Computed values

| Formula | System | Theory | Remark | Result |
|---|---|---|---|---|
| non-crystalline SiO₂ carrying 4.1 OH per nm² of surface | C atom (in a molecule with no bond to the surface; bonded to 2 O and C) of intact adsorbed CF3COOH, coverage 0.69 × 10¹⁴ cm⁻² | HSE06 ΔSCF on r2SCAN+rVV10 geometries | not checked against measurements; one small patch, and a learned potential made the glass; the surface is metastable, as it has a lower form | chemical shift ΔEb of the carbon 1s binding energy relative to carbon bonded to 2 oxygen atoms and to carbon in CF₃COOH vapour -0.66 eV |
| bare RuAl(110) | C atom (in C8H10O2Ru; bonded to 3 H and C; one of 2 alike) of reacted tricarbonyl(2,3-dimethylbutadiene)ruthenium (split into C8H10O2Ru (on Al and Ru) and CO (on Ru)), coverage 1.00 per nm² | RPBE ΔSCF on r2SCAN+rVV10 geometries | not checked against measurements; other products may be lower; a charge-transfer final state, so the main line may lie higher | core-level C 1s binding-energy shift (relative to C bonded to 3 H and C in gaseous Ru(dmbd)(CO)3, after adding the adsorbate-free surface's work function) -1.54 eV |
| Ru(0001) (clean surface) | C atom (bonded to H, C and N, and to Ru of the surface; one of 2 alike) of intact adsorbed 1,3-dimethylimidazol-2-ylidene, coverage 0.99 × 10¹⁴ cm⁻² | r2SCAN ΔSCF on r2SCAN+rVV10 geometries | not checked against measurements | core-level C 1s binding-energy shift (relative to C bonded to H, C and N in gaseous IMe, after adding the adsorbate-free surface's work function) -0.59 eV; initial-state part of the C 1s shift (relative to C bonded to H, C and N in gaseous IMe, after adding the adsorbate-free surface's work function) 2.35 eV; final-state (screening) part of the C 1s shift (relative to C bonded to H, C and N in gaseous IMe, after adding the adsorbate-free surface's work function) -2.94 eV |
| amorphous Si3N4 with 4.3 NH2 and 4.3 NH per nm² | C atom (in C6MoO6; bonded to O and Mo; 4.0 Å above the adsorbate-free surface's top heavy atom) of reacted Mo(CO)6 (turned into C6H2MoNO6 (with NH2 from the slab, on Si)), coverage 0.86 per nm² | HSE06 ΔSCF on r2SCAN+rVV10 geometries | not checked against measurements; one small patch, and a learned potential made the glass; the surface is metastable, as it has a lower form; other products may be lower | core-level C 1s binding-energy shift (relative to C bonded to O and Mo in gaseous hexacarbonylmolybdenum) -2.98 eV |